{"formula": "(100) monoclinic Ni₂GeSi surface", "sg": "P2₁", "case": "9.2 Å thick film", "xc": "DFT (PBEsol)", "work function [eV]": 4.7}
{"formula": "(0001) D019 Co₃Nb surface", "case": "4.1 Å thick film", "xc": "RPBE", "work function [eV]": 4.5}
{"formula": "(001) orthorhombic Hf₃C₂N surface", "sg": "Immm", "case": "4.9 Å thick film", "xc": "DFT (PBEsol)", "work function [eV]": 3.8}
{"formula": "(100) ZrGa2-type Al₂Ti surface", "case": "9.8 Å thick film", "xc": "DFT (PBE)", "work function [eV]": 4.2}
{"formula": "(010) orthorhombic W₂C surface", "case": "12.1 Å thick film", "xc": "DFT (PBEsol)", "work function [eV]": 4.4, "experiment": "W2C (phase not stated): work function 3.85 eV (polycrystal, carburised W wire, phase presumed W2C, Richardson constant A = 0.35 A/cm2/K2, thermionic emission)"}
{"formula": "(010) orthorhombic NiGe surface", "case": "7.0 Å thick film", "xc": "revPBE", "work function [eV]": 4.4}
{"formula": "(100) tetragonal Al₄CuRu surface", "sg": "P4/nmm", "case": "8.3 Å thick film", "xc": "r2SCAN+SOC", "work function [eV]": 4.2}
{"formula": "(110) tetragonal VIr surface", "case": "5.8 Å thick film", "xc": "DFT (PBEsol)", "work function [eV]": 4.9}
{"formula": "(0001) hcp Au surface", "case": "17.1 Å thick film", "xc": "DFT (r2SCAN)", "work function [eV]": 5.2, "experiment": "Au (Fm-3m): work function 5.32 eV"}
{"formula": "(11-20) hexagonal Be surface", "sg": "P6₃/mmc", "case": "10.2 Å thick film", "xc": "DFT (PBEsol)", "work function [eV]": 4.1, "experiment": "Be (hcp, P63/mmc): work function 4.98 eV"}
{"formula": "(111) L12 FeNi₃ surface", "sg": "Pm-3m", "case": "8.2 Å thick film", "xc": "DFT (PBE)", "work function [eV]": 5.0}
{"formula": "Ni₂MnSi", "case": "thin (110)-oriented layer, ~8 Å thick", "xc": "DFT-LDA", "work function [eV]": 4.9}
{"formula": "RuCu2Al6", "sg": "P-3m1", "case": "(10-10) surface, 10.6 Å film", "xc": "DFT (PBE)", "work function [eV]": 4.4}
{"formula": "(100) orthorhombic FeTeS surface", "sg": "Pmn2₁", "case": "9.0 Å thick film", "xc": "DFT (PBEsol)", "remark": "doubtful", "work function [eV]": 4.9}
{"formula": "(11-20) hexagonal RuMo surface", "sg": "P-6m2", "case": "5.5 Å thick film", "xc": "DFT (PBE)", "work function [eV]": 4.3}
{"formula": "Ge2P2Te", "sg": "P-3m1", "case": "sheet, 2 layers", "xc": "optB88-vdW", "work function [eV]": 5.3}